Computed values

With transition-state theory on r2SCAN-D4//PBE0-D3(BJ), we obtain for the gas-phase reaction Si(OiPr)4 + H2O → Si(OH)(OiPr)3 + iPrOH (remark: not checked against measurements; the barrier from the reactants' complex may be much higher) a log10 of the rate per molecule in s⁻¹ at a co-reactant partial pressure of 100 Pa and 200 °C of -7.7, a log10 of the rate per molecule in s⁻¹ at a co-reactant partial pressure of 100 Pa and 300 °C of -6.1 and a log10 of the rate per molecule in s⁻¹ at a co-reactant partial pressure of 100 Pa and 400 °C of -4.9. Calculations on the gas-phase reaction Sn(NEt2)4 + HF → SnF(NEt2)3 + HNEt2 with transition-state theory on ωB97M(2)//PBE0-D3(BJ) (remark: not checked against measurements; the reactants first form a complex; the barrier from the reactants' complex may be much higher) yield a log10 of the rate per molecule in s⁻¹ at a co-reactant partial pressure of 100 Pa and 300 °C of 6.2 and a log10 of the rate per molecule in s⁻¹ at a co-reactant partial pressure of 100 Pa and 400 °C of 5.6. Calculations on the gas-phase reaction WCl5 + NH3 → WCl4(NH2) + HCl with transition-state theory on PBE0-D3(BJ) (remark: not checked against measurements; spin-orbit coupling is treated only roughly; the barrier from the reactants' complex may be much higher) yield a log10 of the rate per molecule in s⁻¹ at a co-reactant partial pressure of 100 Pa and 200 °C of 1.0, a log10 of the rate per molecule in s⁻¹ at a co-reactant partial pressure of 100 Pa and 300 °C of 1.3 and a log10 of the rate per molecule in s⁻¹ at a co-reactant partial pressure of 100 Pa and 400 °C of 1.5. Calculations on the gas-phase reaction WCl6 + HF → WFCl5 + HCl with transition-state theory on r2SCAN-D4//PBE0-D3(BJ) (remark: not checked against measurements; the barrier from the reactants' complex may be much higher) yield a log10 of the rate per molecule in s⁻¹ at a co-reactant partial pressure of 100 Pa and 200 °C of -5.3, a log10 of the rate per molecule in s⁻¹ at a co-reactant partial pressure of 100 Pa and 300 °C of -3.7 and a log10 of the rate per molecule in s⁻¹ at a co-reactant partial pressure of 100 Pa and 400 °C of -2.6. Calculations on the gas-phase reaction Hf(MeCp)2Me(OMe) + HF → Hf(MeCp)2MeF + MeOH with transition-state theory on ωB97M(2)//PBE0-D3(BJ) (remark: not checked against measurements; the reactants first form a complex; the barrier from the reactants' complex may be much higher) yield a log10 of the rate per molecule in s⁻¹ at a co-reactant partial pressure of 100 Pa and 200 °C of 3.9, a log10 of the rate per molecule in s⁻¹ at a co-reactant partial pressure of 100 Pa and 300 °C of 3.6 and a log10 of the rate per molecule in s⁻¹ at a co-reactant partial pressure of 100 Pa and 400 °C of 3.3. Calculations on the gas-phase reaction P(NMe2)3 + NH3 → P(NH2)(NMe2)2 + HNMe2 with transition-state theory on r2SCAN-D4//PBE0-D3(BJ) (remark: not checked against measurements; the barrier from the reactants' complex may be much higher) yield a log10 of the rate per molecule in s⁻¹ at a co-reactant partial pressure of 100 Pa and 200 °C of -17.5, a log10 of the rate per molecule in s⁻¹ at a co-reactant partial pressure of 100 Pa and 300 °C of -14.1 and a log10 of the rate per molecule in s⁻¹ at a co-reactant partial pressure of 100 Pa and 400 °C of -11.7. With transition-state theory on PBE0-D3(BJ), we obtain for the gas-phase reaction Al(iPr)3 + HF → Al(iPr)2F + C3H8 (remark: not checked against measurements; the reactants first form a complex; the barrier from the reactants' complex may be much higher) a log10 of the rate per molecule in s⁻¹ at a co-reactant partial pressure of 100 Pa and 200 °C of 5.1, a log10 of the rate per molecule in s⁻¹ at a co-reactant partial pressure of 100 Pa and 300 °C of 4.6 and a log10 of the rate per molecule in s⁻¹ at a co-reactant partial pressure of 100 Pa and 400 °C of 4.3. With transition-state theory on CCSD(T)//PBE0-D3(BJ), we obtain for the gas-phase reaction SbEt3 + HF → SbEt2F + C2H6 (remark: not checked against measurements; the barrier from the reactants' complex may be much higher) a log10 of the rate per molecule in s⁻¹ at a co-reactant partial pressure of 100 Pa and 200 °C of -12.8, a log10 of the rate per molecule in s⁻¹ at a co-reactant partial pressure of 100 Pa and 300 °C of -10.1 and a log10 of the rate per molecule in s⁻¹ at a co-reactant partial pressure of 100 Pa and 400 °C of -8.1. Calculations on the gas-phase reaction SiH2Cl2 + NH3 → SiH2Cl(NH2) + HCl with transition-state theory on PBE0-D3(BJ) (remark: not checked against measurements; the saddle lies below the separated products; the barrier from the reactants' complex may be much higher) yield a log10 of the rate per molecule in s⁻¹ at a co-reactant partial pressure of 100 Pa and 200 °C of -1.0, a log10 of the rate per molecule in s⁻¹ at a co-reactant partial pressure of 100 Pa and 300 °C of -0.4 and a log10 of the rate per molecule in s⁻¹ at a co-reactant partial pressure of 100 Pa and 400 °C of 0.1. Calculations on the gas-phase reaction Ga(tBu)3 + NH3 → Ga(tBu)2(NH2) + isobutane with transition-state theory on PBE0-D3(BJ) (remark: not checked against measurements; the barrier from the reactants' complex may be much higher) yield a log10 of the rate per molecule in s⁻¹ at a co-reactant partial pressure of 100 Pa and 200 °C of -3.9, a log10 of the rate per molecule in s⁻¹ at a co-reactant partial pressure of 100 Pa and 300 °C of -2.8 and a log10 of the rate per molecule in s⁻¹ at a co-reactant partial pressure of 100 Pa and 400 °C of -2.0. With transition-state theory on r2SCAN-D4//PBE0-D3(BJ), we obtain for the gas-phase reaction Ge(OtBu)4 + NH3 → Ge(NH2)(OtBu)3 + tBuOH (remark: not checked against measurements; the barrier from the reactants' complex may be much higher) a log10 of the rate per molecule in s⁻¹ at a co-reactant partial pressure of 100 Pa and 200 °C of -8.9, a log10 of the rate per molecule in s⁻¹ at a co-reactant partial pressure of 100 Pa and 300 °C of -6.9 and a log10 of the rate per molecule in s⁻¹ at a co-reactant partial pressure of 100 Pa and 400 °C of -5.5. Calculations on the gas-phase reaction NiCl2 + SiH4 → NiHCl + SiH3Cl with transition-state theory on CCSD(T)//PBE0-D3(BJ) (remark: not checked against measurements; the saddle lies below the separated products; the program warned about an electronic state; a large T1 diagnostic; oxidative addition wasn't searched) yield a log10 of the rate per molecule in s⁻¹ at a co-reactant partial pressure of 100 Pa and 200 °C of -1.2, a log10 of the rate per molecule in s⁻¹ at a co-reactant partial pressure of 100 Pa and 300 °C of -0.2 and a log10 of the rate per molecule in s⁻¹ at a co-reactant partial pressure of 100 Pa and 400 °C of 0.5. With transition-state theory on PBE0-D3(BJ), we obtain for the gas-phase reaction Mn(EtCp)2 + NH3 → Mn(EtCp)(NH2) + EtCpH (remark: not checked against measurements; the functionals disagree widely; a ground state's spin is unsure; the products need a change of spin; the barrier from the reactants' complex may be much higher) a log10 of the rate per molecule in s⁻¹ at a co-reactant partial pressure of 100 Pa and 200 °C of -17.1, a log10 of the rate per molecule in s⁻¹ at a co-reactant partial pressure of 100 Pa and 300 °C of -13.6 and a log10 of the rate per molecule in s⁻¹ at a co-reactant partial pressure of 100 Pa and 400 °C of -11.2. Calculations on the gas-phase reaction Ge(OiPr)4 + H2O → Ge(OH)(OiPr)3 + iPrOH with transition-state theory on PBE0-D3(BJ) (remark: not checked against measurements; the barrier from the reactants' complex may be much higher) yield a log10 of the rate per molecule in s⁻¹ at a co-reactant partial pressure of 100 Pa and 200 °C of -4.2, a log10 of the rate per molecule in s⁻¹ at a co-reactant partial pressure of 100 Pa and 300 °C of -3.1 and a log10 of the rate per molecule in s⁻¹ at a co-reactant partial pressure of 100 Pa and 400 °C of -2.4. With transition-state theory on ωB97M-V//PBE0-D3(BJ), we obtain for the gas-phase reaction SiHCl3 + H2O → SiCl3(OH) + H2 (remark: not checked against measurements; the barrier from the reactants' complex may be much higher) a log10 of the rate per molecule in s⁻¹ at a co-reactant partial pressure of 100 Pa and 200 °C of -12.9, a log10 of the rate per molecule in s⁻¹ at a co-reactant partial pressure of 100 Pa and 300 °C of -10.2 and a log10 of the rate per molecule in s⁻¹ at a co-reactant partial pressure of 100 Pa and 400 °C of -8.2. With transition-state theory on CCSD(T)//PBE0-D3(BJ), we obtain for the gas-phase reaction SiMeCl3 + H2O → SiMeCl2(OH) + HCl (remark: not checked against measurements; the barrier from the reactants' complex may be much higher) a log10 of the rate per molecule in s⁻¹ at a co-reactant partial pressure of 100 Pa and 200 °C of -7.0, a log10 of the rate per molecule in s⁻¹ at a co-reactant partial pressure of 100 Pa and 300 °C of -5.4 and a log10 of the rate per molecule in s⁻¹ at a co-reactant partial pressure of 100 Pa and 400 °C of -4.2. Calculations on the gas-phase reaction SiHMe(OEt)2 + NH3 → SiMe(NH2)(OEt)2 + H2 with transition-state theory on ωB97M(2)//PBE0-D3(BJ) (remark: not checked against measurements; the barrier from the reactants' complex may be much higher) yield a log10 of the rate per molecule in s⁻¹ at a co-reactant partial pressure of 100 Pa and 200 °C of -15.5, a log10 of the rate per molecule in s⁻¹ at a co-reactant partial pressure of 100 Pa and 300 °C of -12.4 and a log10 of the rate per molecule in s⁻¹ at a co-reactant partial pressure of 100 Pa and 400 °C of -10.3. With transition-state theory on PBE0-D3(BJ), we obtain for the gas-phase reaction TiCp2Me2 + NH3 → TiCp2Me(NH2) + CH4 (remark: not checked against measurements; the barrier from the reactants' complex may be much higher) a log10 of the rate per molecule in s⁻¹ at a co-reactant partial pressure of 100 Pa and 200 °C of -12.1, a log10 of the rate per molecule in s⁻¹ at a co-reactant partial pressure of 100 Pa and 300 °C of -9.7 and a log10 of the rate per molecule in s⁻¹ at a co-reactant partial pressure of 100 Pa and 400 °C of -7.9. Calculations on the gas-phase reaction V(NMe2)4 + NH3 → V(NH2)(NMe2)3 + HNMe2 with transition-state theory on r2SCAN-D4//PBE0-D3(BJ) (remark: not checked against measurements; the barrier from the reactants' complex may be much higher) yield a log10 of the rate per molecule in s⁻¹ at a co-reactant partial pressure of 100 Pa and 200 °C of -5.2, a log10 of the rate per molecule in s⁻¹ at a co-reactant partial pressure of 100 Pa and 300 °C of -3.9 and a log10 of the rate per molecule in s⁻¹ at a co-reactant partial pressure of 100 Pa and 400 °C of -2.9. With transition-state theory on r2SCAN-D4//PBE0-D3(BJ), we obtain for the gas-phase reaction Li(dmap) + H2O → Li(OH) + Hdmap (dmap: 1-dimethylamino-2-propoxo) (remark: not checked against measurements; the saddle lies below the separated products; the reactants first form a complex; the barrier from the reactants' complex may be much higher) a log10 of the rate per molecule in s⁻¹ at a co-reactant partial pressure of 100 Pa and 200 °C of 2.6, a log10 of the rate per molecule in s⁻¹ at a co-reactant partial pressure of 100 Pa and 300 °C of 3.4 and a log10 of the rate per molecule in s⁻¹ at a co-reactant partial pressure of 100 Pa and 400 °C of 4.0. Calculations on the gas-phase reaction Al(iBu)3 + HF → Al(iBu)2F + isobutane with transition-state theory on r2SCAN-D4//PBE0-D3(BJ) (remark: not checked against measurements; the reactants first form a complex; the barrier from the reactants' complex may be much higher) yield a log10 of the rate per molecule in s⁻¹ at a co-reactant partial pressure of 100 Pa and 200 °C of 6.9, a log10 of the rate per molecule in s⁻¹ at a co-reactant partial pressure of 100 Pa and 300 °C of 6.3 and a log10 of the rate per molecule in s⁻¹ at a co-reactant partial pressure of 100 Pa and 400 °C of 5.8. Calculations on the gas-phase reaction VCp2 + HF → VCpF + CpH with transition-state theory on ωB97M(2)//PBE0-D3(BJ) (remark: not checked against measurements; the saddle lies below the separated products; the barrier from the reactants' complex may be much higher) yield a log10 of the rate per molecule in s⁻¹ at a co-reactant partial pressure of 100 Pa and 200 °C of -4.3, a log10 of the rate per molecule in s⁻¹ at a co-reactant partial pressure of 100 Pa and 300 °C of -2.8 and a log10 of the rate per molecule in s⁻¹ at a co-reactant partial pressure of 100 Pa and 400 °C of -1.7. With transition-state theory on ωB97M-V//PBE0-D3(BJ), we obtain for the gas-phase reaction HfH4 + NH3 → HfH3(NH2) + H2 (remark: not checked against measurements; the reactants first form a complex; the barrier from the reactants' complex may be much higher) a log10 of the rate per molecule in s⁻¹ at a co-reactant partial pressure of 100 Pa and 200 °C of 5.7, a log10 of the rate per molecule in s⁻¹ at a co-reactant partial pressure of 100 Pa and 300 °C of 5.5 and a log10 of the rate per molecule in s⁻¹ at a co-reactant partial pressure of 100 Pa and 400 °C of 5.3. With transition-state theory on CCSD(T)//PBE0-D3(BJ), we obtain for the gas-phase reaction Al(OMe)3 + H2S → Al(OMe)2(SH) + MeOH (remark: not checked against measurements; the saddle lies below the separated products; the reactants first form a complex; the barrier from the reactants' complex may be much higher) a log10 of the rate per molecule in s⁻¹ at a co-reactant partial pressure of 100 Pa and 200 °C of 3.9, a log10 of the rate per molecule in s⁻¹ at a co-reactant partial pressure of 100 Pa and 300 °C of 3.7 and a log10 of the rate per molecule in s⁻¹ at a co-reactant partial pressure of 100 Pa and 400 °C of 3.5.